an orthorhombic Au2 Ba1 Mg5(010) slab [Immm] (thickness t = 12.4 Å) was studied in MVS, where its DOS within ~0.2 eV of E_F equals 0.560 states/eV per atom.
Within r2SCAN+rVV10, a monoclinic Ge2 Nb1 Si2 Ti1(100) slab [C2] (thickness t = 8.5 Å) is found to have a DOS within ~0.2 eV of E_F of 0.497 states/eV per atom.
Within AM05, rhombohedral Ba1 La3 [R-3m] is found to have a DOS within ~0.2 eV of E_F of 1.513 states/eV per atom and a mean carrier speed at the Fermi energy of 2.857 10⁵ m/s.
Within PBEsol, a monoclinic Co1 Pd2(100) slab [C2/m] (thickness t = 19.4 Å) is found to have a DOS within ~0.2 eV of E_F of 0.985 states/eV per atom, a spin polarisation near the Fermi level of -68.90 % and a max. atomic spin moment m_s of 2.099 μ_B.
a tetragonal Fe1 Ni1 Pt2(100) slab [I-4m2] (thickness t = 3.7 Å) was studied in PBEsol+SOC, where its DOS within ~0.2 eV of E_F equals 1.197 states/eV per atom, its max. atomic spin moment m_s equals 3.177 μ_B and its maximum on-site orbital magnetic moment (absolute value) equals 0.082 μ_B.
A (100) surface slab of Ca1 Ir1 Sn1 (~11 Å thick, indexed on the ordered crystal's axes, outermost Ca replaced by Sr) was studied in r2SCAN, where its DOS within ~0.2 eV of E_F equals 0.483 states/eV per atom.
The (110) surface of Ta5Mo [P4/mmm] (9.2 Å film) was studied in HISS, where its DOS within ~0.2 eV of E_F equals 0.805 states/eV per atom.
A (100) surface slab of Mg2 Sc1 Sn3 (thickness ≈ 9 Å, indexed as {110} in the underlying tetragonal cell, Zn substituted for the outermost Mg) was studied in PBEsol, where its DOS within ~0.2 eV of E_F equals 0.562 states/eV per atom.
a monoclinic Cu6 Ni1(001) slab [C2/m] (thickness t = 22.5 Å) was studied in r2SCAN, where its DOS within ~0.2 eV of E_F equals 0.395 states/eV per atom.
The (001) surface of Mn2Fe5 [P-1] (12.3 Å film) was studied in HSE06, where its DOS within ~0.2 eV of E_F equals 0.336 states/eV per atom and its max. atomic spin moment m_s equals 4.244 μ_B.
A (10-11) film of VB2 (about 8 Å thick, with Ta for the outermost V) was studied in rVV10, where its DOS within ~0.2 eV of E_F equals 0.308 states/eV per atom.
a tetragonal O1 Sc3 Sn1(100) slab [P4/mbm] (thickness t = 12.3 Å) was studied in optB86b-vdW, where its DOS within ~0.2 eV of E_F equals 1.067 states/eV per atom.
Within optPBE-vdW, a hexagonal Ge2 Ni6 Si1(10-10) slab [P-62m] (thickness t = 16.7 Å) is found to have a DOS within ~0.2 eV of E_F of 0.455 states/eV per atom.
a hexagonal Mo2 N4 Nb1 Ti1(11-20) slab [P-6m2] (thickness t = 7.1 Å) was studied in vdW-DF-cx, where its DOS within ~0.2 eV of E_F equals 0.539 states/eV per atom.
Within LDA, a rhombohedral Cu2 Mg1 Pd1 Sc4(11-20) slab [R-3m] (thickness t = 11.7 Å) is found to have a DOS within ~0.2 eV of E_F of 0.948 states/eV per atom.
Within LDA, the (001) surface of Ta2MoGe2Si4 [C2] (19.8 Å film) is found to have a DOS within ~0.2 eV of E_F of 0.508 states/eV per atom.
A (001) surface slab of Au4 In3 Pd2 (slab thickness of about 8 Å, surface indexed in the ordered cell) was studied in sX-LDA, where its DOS within ~0.2 eV of E_F equals 0.284 states/eV per atom.
a monoclinic Cu1 In3(010) slab [P2_1/m] (thickness t = 7.9 Å) was studied in BEEF-vdW (remark: doubtful), where its DOS within ~0.2 eV of E_F equals 0.458 states/eV per atom.
Within r2SCAN, the (001) surface of HfCrP [Pnma] (14.9 Å film) is found to have a DOS within ~0.2 eV of E_F of 0.633 states/eV per atom, a spin polarisation near the Fermi level of 24.42 % and a max. atomic spin moment m_s of 1.694 μ_B.
Within r2SCAN+D3(BJ), the (010) surface of Al2B3As3Sb2 [Imm2] (3.7 Å film) (remark: doubtful: the cells may differ in a second way, such as a distortion that only some of them made, so their differences needn't come from the stated change) is found to have a DOS within ~0.2 eV of E_F of 0.301 states/eV per atom.
a monoclinic C2 Cr1 Sc2(001) slab [C2/m] (thickness t = 5.5 Å) was studied in PBEsol, where its DOS within ~0.2 eV of E_F equals 0.738 states/eV per atom.
W3GeSi5 [I4mm] was studied in HSE06, where its DOS within ~0.2 eV of E_F equals 0.057 states/eV per atom.
an orthorhombic C2 Ta1 Zr1(010) slab [Pmmn] (thickness t = 9.1 Å) was studied in r2SCAN+rVV10, where its DOS within ~0.2 eV of E_F equals 0.191 states/eV per atom.
Within rev-vdW-DF2, a rhombohedral In1 S1 Sc2(11-20) slab [R3m] (thickness t = 8.8 Å) is found to have a DOS within ~0.2 eV of E_F of 0.801 states/eV per atom.